Calculated properties

Task: estimate the r²SCAN on r²SCAN+rVV10 geometries result for a C atom (in C3H7O; bonded to 3 H and C; one of 2 alike) of reacted Ti(OiPr)4 (split into C9H21O3Ti (on O and Zr) and C3H7O (on Zr)) on clean monoclinic ZrO2(-111) slab (coverage 0.56 per nm²) (remark: other products may be lower).
Answer: Q_Bader of C (ground state) 0.05 e, QTAIM charge of C in the presence of the core hole, including the hole's charge -1.10 e, adsorbate Bader electron gain in the core-hole state (overstates charge transfer) 0.14 and initial-state C 1s CLS range over like atoms (max − min) 0.25 eV

Task: estimate the DFT (r2SCAN) result for Na on Mo's site in amorphous Mo2C (mean over sites) (remark: not checked against measurements; a learned potential made the glass).
Answer: substitution energy with bulk Na and bulk Mo as reference states 2.34 eV

Task: estimate the transition-state theory on r²SCAN+rVV10 result for an isolated Ga adatom on a 1T-SnS2 monolayer (remark: this method missed its lab check on barriers; may depend on the cell and k-mesh; only a scale, as the barrier is under 3 kT).
Answer: hop frequency per pathway in the easiest direction at 400 °C 1.4e+11 s⁻¹

Q: What does hybrid DFT (HSE06) give for the point defect Ru_i in MgSe8Zn7 in F-43m, No. 216 (an ordered alloy) (remark: a lower state may be missing; this method missed its lab check)?
A: The q_max (stable charge states) is 2 e and the lowest stable charge state is 0.00 e.

Q: What does hybrid DFT (HSE06) give for Zn-site Ge with added H close to the a-HfO2/a-InGaZn4O7 interface (1.7 Å into the amorphous InGaZn4O7 from interface 1) (remark: one site in one model; binding against interstitial H probably comes from the glass's unlike sites, not an attraction; not checked against measurements)?
A: The binding energy relative to interstitial H 5.8 Å into amorphous InGaZn4O7, bound positive, midgap Fermi level of amorphous InGaZn4O7 is 0.51 eV.

Q: What does RPBE ΔSCF on r²SCAN+rVV10 geometries give for a C atom (in C5MoO5; bonded to O and Mo) of reacted Mo(CO)6 (split into C5MoO5 (on Pt) and CO (on Pt)) on uncovered (111) face of platinum (coverage 0.94 per nm²) (remark: not checked against measurements; other products may be lower; a charge-transfer final state, so the main line may lie higher)?
A: The C 1s core-level shift (work function of the adsorbate-free surface added) with respect to C bound to O and Mo in gaseous molybdenum hexacarbonyl is -1.89 eV.

Q: What does r²SCAN with half a core hole give for the mean spectrum of 8 random O atoms in amorphous ternary oxide containing indium and gallium in a mole ratio of 1 to 5 (defect-free, quenched sample 7, 1 eV broadening, energy scale calibrated to ZnO's measured peak) (remark: not checked against measurements; a learned potential made the glass)?
A: The oxygen K-edge photoabsorption cross section at peak 1 of 2 is 0.98 Mb and the O K-edge XANES peak height (absolute cross section, 2nd of 2 peaks) is 0.90 Mb.

Task: estimate the DFT (r2SCAN) result for (100) cleavage with Mn replacing Ti atoms at the fracture plane in NTi in Fm-3m, No. 225 (2.79 Mn per nm² or 1 per 4 primitive cells of the plane, neutral cell, cut between atomic planes 2.12 Å apart, with Ti and N outermost on both sides, with Mn on the relaxed surface after cleaving).
Answer: E_vac − EF (of the face with Mn) 2.86 eV

Q: What does transition-state theory with Eckart tunneling on ωB97M-V//ωB97X-D3(BJ) give for the ligand-exchange reaction Mo(C3H5)(C5H5)(CO)2 + BCl3 → MoCl(C5H5)(CO)2 + BCl2CH2CHCH2 in the gas phase (remark: not checked against measurements)?
A: The base-10 logarithm of the high-pressure-limit probability of reaction per collision at 100 °C is -12.7, the base-10 logarithm of the high-pressure-limit probability of reaction per collision at 200 °C is -11.4, the base-10 logarithm of the high-pressure-limit probability of reaction per collision at 300 °C is -10.4 and the base-10 logarithm of the high-pressure-limit probability of reaction per collision at 400 °C is -9.8.

Q: What does optB88-vdW//rev-vdW-DF2 give for the decomposition of surface-bound CCCH2CH2CH(O)CO to surface-bound CCCH2CH2CH(C)O and oxygen adatom on Ir(100) (remark: not checked against measurements)?
A: The reaction energy E_rxn, non-interacting separate adsorbates is 0.20 eV.

Q: What does PBEsol on HSE06 geometries give for a S_O-C_Si pair in α-quartz O2Si (charge +1, spin 1/2, about C1 symmetry, nucleus: O with 2 Si at 1.61 to 1.62 Å, 2.96 Å from the atom with the most spin)?
A: The ¹⁷O isotropic hyperfine coupling constant is -0.23 MHz, the uniaxial hyperfine constant b of the oxygen-17 nucleus (A∥ = a + 2b) is -4.96 MHz, the nuclear quadrupole coupling constant of ¹⁷O is -4.78 MHz and the atomic spin population (Voronoi partitioning) is 0.029 electrons.

Q: What does DFT (r2SCAN) give for an O atom (bonded to 1 Ga and 3 Zn; 3.16 Å from the defect) at an O vacancy holding two H (charge 0; as two H on metals; the missing O was bonded to 2 Ga and 1 Zn; nearest metals Ga at 2.0 Å, Zn at 2.0 Å, Ga at 2.3 Å, Ga at 3.2 Å and Ga at 3.2 Å) in amorphous ternary oxide containing gallium and zinc in a mole ratio of 2 to 1 (remark: such values missed their lab check; a learned potential made the glass)?
A: The ¹⁷O QCC (C_Q) is 2.71 MHz and the quadrupolar asymmetry is 0.53.

Q: What does r²SCAN+rVV10 on rescaled rev-vdW-DF2 geometries give for inward chlorine diffusion at NbSi2(10-12) (Si-terminated) (1.0 Cl atoms/nm², from its most stable site on the surface to that up to 2.15 Å deep) (remark: not checked against measurements; a host atom moved far off its site; a lower route may have been missed)?
A: The overall classical barrier height (ZPE excluded) is 7.16 eV.

Task: estimate the r²SCAN+rVV10 result for a surface Hf atom (bonded to 5 O, and to O of the adsorbate; 1.7 Å below the adsorbate-free surface's top heavy atom) beside reacted acetic acid (split into C2H3O2 (on Hf) and H (on O)) on bare, unpassivated amorphous HfO2 (coverage 0.84 per nm²) (remark: one small patch, and a learned potential made the glass; other products may be lower).
Answer: smallest bonded Hf–O distance 2.05 Å, longest Hf–O bond length 2.21 Å and substrate–adsorbate bond distance d(Hf–O) 2.01 Å

Q: What does DFT (LDA) give for an antiparallel bilayer of CdI2-type ZnBr2 on SnS2 sliding from AbC AcB to AbC BaC stacking (sites lettered from the bottom, anions in capitals, strained to a common lattice) (remark: not checked against measurements)?
A: The max. interlayer shear stress τ_max leaving AbC AcB stacking order is 307 MPa.

Task: estimate the RPBE//r²SCAN+rVV10 result for the reaction H2O(g) + C2H5* → OH* + C2H6(g) (exchange with a surface group; the molecule's H atom bonds to the surface group's C atom, and the rest of the molecule stays on the surface) at a surface Ga atom on GaN (10-10) surface, otherwise clean (a neighbouring N bears H, 1.32 nm² cell) (remark: not checked against measurements).
Answer: overall reaction energy, from separated reactants to separated products -0.96 eV

Q: What does r²SCAN+rVV10 give for a ZrSSe monolayer (Se-Zr-S from the bottom) on PtSe2, the upper layer displaced by 5/12 of the long diagonal of the cell relative to AbC CbA stacking (sites lettered from the bottom, anions in capitals, strained to a common lattice, AbC AcB is at 1/3) (remark: not checked against measurements)?
A: The stacking energy with respect to AbC AcB is 6.37 meV per unit cell, the d_int (distance between the layers' facing atomic planes) is 3.199 Å and the electrostatic potential difference (vacuum above minus vacuum below) is 112.1 mV.

Task: estimate the HSE06 + transition-state theory with r²SCAN prefactors result for H_O (one H on an O site) in amorphous In-W-Zn oxide with In:W:Zn = 3:1:2 (mean over sites) (remark: a learned potential made the glass; not checked against measurements).
Answer: lg(k/s⁻¹) at 100 °C of the lowest-barrier reaction turning metal-bound H into hydroxyl, q = +1 -0.2, lg(k/s⁻¹) at 250 °C of the lowest-barrier reaction turning metal-bound H into hydroxyl, q = +1 3.5 and lg(k/s⁻¹) at 400 °C of the lowest-barrier reaction turning metal-bound H into hydroxyl, q = +1 5.7

Q: What does r²SCAN ΔSCF on r²SCAN+rVV10 geometries give for an F atom (bonded to Mo, and to In of the surface; one of 2 alike) of intact adsorbed MoF6 on bare bixbyite In2O3(111) (coverage 0.56 per nm²) (remark: not checked against measurements; partly dissociated, with a bond stretched by over 18%; at best metastable, as a reacted form is lower; a bond of the surface opens)?
A: The EB(F 1s) − EB(F 1s, F bonded to Mo in MoF6 gas) is -4.06 eV, the F 1s CLS in the initial-state approximation, relative to F bonded to Mo in isolated MoF6 molecules is -2.90 eV and the F 1s core-level shift minus its initial-state part, relative to F bonded to Mo in gas-phase MoF6 is -1.16 eV.

Task: estimate the LAK on r²SCAN geometries result for a Zn atom (bonded to 4 O; to 5 O without the defect; 2.78 Å from the defect) at an O vacancy holding one H (charge -1; as H on metal; the missing O was bonded to 3 In and 1 Zn; nearest metals Zn at 1.7 Å, In at 1.9 Å, In at 2.7 Å, Zn at 3.1 Å and In at 3.2 Å) in amorphous In-Ga-Zn oxide (In:Ga:Zn = 5:1:6) (remark: such values missed their lab check; a learned potential made the glass; metals trap two of the electrons, and in HSE06 such forms are almost never as stable as charge +1).
Answer: ⁶⁷Zn quadrupolar coupling constant C_Q 50.1 MHz

Task: estimate the HSE06-D3(BJ)//r²SCAN+rVV10 result for the reaction O-H* + AlCl3 → O-AlCl2* + HCl (first ligand exchange) on hydroxylated wurtzite-structure ZnO(10-10) slab with 3.0 on-top OH, 3.0 bridging OH and 3.0 H2O per nm² (1.34 nm² cell) (remark: r2SCAN+rVV10 missed its lab check on barriers; other bonds change too).
Answer: energy barrier measured from an intermediate 0.91 eV, transition-state energy relative to the separated reactants -2.13 eV, barrier for the back reaction out of an intermediate 0.90 eV and overall reaction barrier, maximum energy rise from any state to a subsequent state, including product desorption 1.16 eV

Q: What does hybrid DFT (HSE06) give for the point defect Ag_Ga in monoclinic Ga2O3 (charge 0, spin 1, on the Ga site with 6 O at a mean 2.00 Å, about Cs symmetry, nucleus: Ga with 6 O at 1.93 to 2.06 Å, 3.08 Å from the atom with the most spin, mean of 2 alike) (remark: the isotropic part lacks core polarization)?
A: The principal value of A(⁶⁹Ga) closest to zero is -19.5 MHz, the gallium-69 hyperfine parameter along the principal axis of second-strongest coupling is -20.1 MHz and the principal value of A(⁶⁹Ga) with the greatest magnitude is -20.7 MHz.

Q: What does rev-vdW-DF2 give for SiH3SiH2SiH2 adsorbed on Sc/Si-terminated ScSi(010) (axes c < a < b) (remark: an adsorbate has partly split)?
A: The ΔΦ upon adsorption (1 adsorbate per 1.16 nm²) is 0.91 eV.

Task: estimate the HSE06 on r²SCAN+rVV10 geometries result for a HfSSe (S-Hf-Se from the bottom) on HfSe2 bilayer in AbC AbC stacking (sites lettered from the bottom, anions in capitals, strained to a common lattice) (remark: not checked against measurements).
Answer: calculated band gap Eg 1.15 eV

Q: What does RPBE give for O diffusion along the Σ9 (114)[1-10] symmetric tilt grain boundary in bcc W (remark: the same calculation in r2SCAN missed its lab check)?
A: The Q along [1-10] (formation + migration) is 0.87 eV, the Q along [22-1] (formation + migration) is 2.88 eV, the change in diffusion activation energy from bulk to boundary (direction of lowest activation energy) is 0.67 eV and the difference between grain-boundary and bulk activation energies plus segregation energy (lowest-barrier direction) is -2.17 eV.

Task: estimate the PBEsol on HSE06 geometries result for interstitial H (charge +1; 0.2 Å into the amorphous SiO2 from the interface at the C face (000-1) of 4H-SiC; nearest its centre are H at 0.0 Å, N at 1.0 Å and Si at 2.4 Å) in a stack of nitrided SiO2 on the polar faces of 4H-SiC (remark: atoms' shifts narrowly missed their lab check; one small model of the interface).
Answer: defect-induced initial-state C 1s core-level shift for one atom 3.1 Å from the defect center 0.56 eV, defect-induced initial-state C 1s core-level shift for one atom 3.2 Å from the defect center 0.55 eV, defect-induced initial-state O 1s core-level shift for one atom 3.2 Å from the defect center 0.43 eV, defect-induced initial-state N 1s core-level shift for one atom 3.2 Å from the defect center 0.55 eV, defect-induced initial-state C 1s core-level shift for one atom 3.3 Å from the defect center 0.52 eV and defect-induced N 1s XPS binding energy shift in the initial-state approximation, averaged over 2 atoms located 3.3 Å from the center of the defect 0.55 eV

Task: estimate the DFT (r2SCAN) result for a Zn atom (bonded to 4 O; to 5 O without the defect; 3.16 Å from the defect) at an O vacancy holding one H (charge -1; as H on metal; the missing O was bonded to 4 In; nearest metals In at 2.0 Å, In at 2.2 Å, In at 2.3 Å, In at 2.4 Å and Zn at 3.3 Å) in amorphous ternary oxide containing indium and zinc in a mole ratio of 5 to 1 (remark: such values missed their lab check; a learned potential made the glass; it may ionize in a larger cell; metals trap two of the electrons, and in HSE06 such forms are almost never as stable as charge +1).
Answer: ⁶⁷Zn quadrupolar coupling constant C_Q 42.3 MHz and quadrupolar asymmetry 0.56

Task: estimate the BEEF-vdW on rescaled rev-vdW-DF2 geometries result for outward migration of oxygen at the Al/Ru-terminated (110) surface of RuAl (1.3 O atoms/nm², from its most stable site up to 2.15 Å deep to that on the surface) (remark: not checked against measurements).
Answer: overall classical barrier height (ZPE excluded) 0.00 eV

Task: estimate the PBEsol on rescaled r²SCAN geometries result for a pair of substitutional tantalum (replacing aluminum) and interstitial oxygen atoms in Al in Fm-3m, No. 225 (108-site supercell, 3.49 Å apart, sharing 2 host neighbours, O beside 4 Al) (remark: not checked against measurements; the interaction reaches far, so further shells and periodic images may matter; may not be converged with the k-mesh).
Answer: pair binding energy (positive when binding is favorable) -0.031 eV

Q: What does LC-ωPBE-D3(BJ)/SMD//B3LYP-D4 give for SiF3-CH2SiH3 Si-C bond oxidation by the anion HO2⁻ in aqueous solution, cluster model of SiC or SiCO (3 further explicit waters, etchant at 1 mol/L, multistep oxidation) (remark: this method missed its lab check)?
A: The complexation free energy at 25 °C (reactant complex minus separated reactants) is 28.1 kJ/mol, the relative Gibbs energy of intermediate 1 (adduct, 25 °C, separated reactants = 0) is -32.1 kJ/mol, the ΔG(separated reactants → transition state 2) for forming the Si–O bond at 25 °C is -3.6 kJ/mol, the ΔG of the second intermediate vs. separated reactants (adduct, 25 °C) is -5.2 kJ/mol, the Gibbs energy of the third transition state relative to the separated reactants (C-O forms, Si-C breaks, O-O breaks and H transfer, 25 °C) is 105.0 kJ/mol and the Gibbs free energy of the product complex relative to the separated reactants at 25 °C is -363.0 kJ/mol.

Q: What does DD-PBE0 on HSE06 geometries give for vanadium incorporated on the Si sublattice in N2OSi2 in Cmc21, No. 36 (charge -2, spin 3/2, about C1 symmetry, nucleus: V with 1 O at 1.92 Å and 3 N at 2.04 to 2.05 Å, part of the defect and with the most spin) (remark: transition-metal guests' couplings missed their lab check; the orbital term is left out, and may be large)?
A: The A_iso(⁵¹V) is -102 MHz and the ⁵¹V anisotropic hyperfine coupling constant b (A∥ = A_iso + 2b) is 9.14 MHz.

Q: What does ωB97X-D3(BJ) give for the gas-phase abstraction Mo((CH3)3CN)2(N(CH3)2)2 + CH3 → Mo(CH3C(CH2)(CH3)N)((CH3)3CN)(N(CH3)2)2 + CH4 (remark: a species has a lower, rearranged form)?
A: The Hirshfeld stockholder charge on the first product's molybdenum atom is 0.76 e.